1. one N₂ molecule on free-standing graphene with a V2 defect whose 4 edge carbons are exchanged for N: RPBE-D3(0) on r2SCAN+rVV10 geometries (remark: r2SCAN+rVV10 missed its lab check on the few such cases measured; one such state, which may not be the lowest) dissociative adsorption energy E_ads,diss, referenced to the gas-phase molecule 4.88 eV
2. individual aluminum atom adsorbed on the (0001) surface of titanium under an equibiaxial compressive strain of 1.5%: transition-state theory on RPBE with PBEsol's prefactor (remark: not checked against measurements; only a scale, as the barrier is under 3 kT) site-to-site jump frequency per path along the easiest direction at 25 °C 4.2e+11 s⁻¹, site-to-site jump frequency per path along the easiest direction at 100 °C 6.5e+11 s⁻¹, site-to-site jump frequency per path along the easiest direction at 250 °C 1.1e+12 s⁻¹, site-to-site jump frequency per path along the easiest direction at 400 °C 1.4e+12 s⁻¹
3. reaction Hf(CH3)2Cp2* → Hf(cyclo[CCHCHCHCH])(CH3)2(Cp)* + H* on Si-terminated HfSi(210) (axes b < c < a): r2SCAN+rVV10//rev-vdW-DF2 (remark: the same calculation in rev-vdW-DF2 missed its lab check) Ea from the adsorbed reactant 1.05 eV, ETS relative to the gas-phase reactant -0.35 eV
4. Ni₂Si (nickel silicide) in Pnma, orthorhombic, V_Ni–B complex, the lowest of the inequivalent Ni sites, B next to 8 Ni, one Si atom moved from its own site to a site of Ni, including the vacancy's formation, B taken from B2H6 with release of H2, removed Ni referred to the pure element: r2SCAN meta-GGA (remark: not checked against measurements) solution energy without ZPE correction 2.72 eV, heat of solution with zero-point correction 2.35 eV